{"compound": "EuMg3B8F32", "space_group": "#2", "system": "anion: F", "method": "r2SCAN+rVV10", "hydrolysis reaction energy ΔE for HF generation [eV per H₂O]": 0.06}